Computed values

crystal & space group & case & method & result \\
\hline
NbGaF3 & Pm-3m & - & r2SCAN meta-GGA & crystal density 4.795 g/cm3; mean nearest-neighbor separation 2.294 Å; unit cell dimension a 4.237 Å; mean distance d$_{avg}$ of the 12 nearest atoms from the Ga site 2.996 Å \\
C$_{12}$H$_{10}$S$_{2}$ & P2$_{1}$/c & - & HSE06+D3 & crystal density 1.324 g/cm3; mean nearest-neighbor separation 1.198 Å; unit cell dimension a 9.526 Å; b 5.705 Å; lattice parameter c 12.39 Å; conventional unit cell angle β 125.6 degrees \\
Mg$_{2}$GeSe$_{4}$ & Fd-3m & under biaxial strain of +1.5% in the (001) plane & r2SCAN meta-GGA & crystal density 4.449 g/cm3; mean nearest-neighbor separation 2.494 Å; shortest Mg–neighbor distance in the first coordination shell 2.675 Å; longest Mg bond length in the first coordination shell 2.715 Å; relative change in the (001) interplanar spacing -1.619 % \\
Zr6GeSb2 & P-6 & - & r2SCAN meta-GGA & crystal density 7.226 g/cm3; mean nearest-neighbor separation 2.862 Å \\
Al$_{2}$SbAsS$_{6}$Se$_{2}$ & P1 & - & HSE06 hybrid DFT & crystal density 3.102 g/cm3; mean nearest-neighbor separation 2.254 Å; unit cell dimension a 6.158 Å; b 6.272 Å; lattice parameter c 8.377 Å; mean distance d$_{avg}$ of the 4 nearest atoms from the Al site 2.296 Å \\
WSn$_{2}$Se$_{6}$ & P-6m2 & - & r²SCAN+rVV10 & crystal density 6.606 g/cm3; mean nearest-neighbor separation 2.672 Å; unit cell dimension a 3.604 Å; lattice parameter c 20.01 Å; mean distance d$_{avg}$ of the 6 nearest atoms from the Sn site 2.705 Å \\
NaAsF$_{4}$ & Pmn2$_{1}$ & - & DFT (PBEsol) & crystal density 3.963 g/cm3; mean nearest-neighbor separation 2.074 Å; unit cell dimension a 3.498 Å; b 5.657 Å; lattice parameter c 7.365 Å; mean distance d$_{avg}$ of the 9 nearest atoms from the Na site 2.501 Å \\
VNb$_{9}$ & P4/mmm & - & r2SCAN meta-GGA & crystal density 8.397 g/cm3; mean nearest-neighbor separation 2.826 Å; unit cell dimension a 3.282 Å; lattice parameter c 16.29 Å; mean distance d$_{avg}$ of the 8 nearest atoms from the V site 2.771 Å \\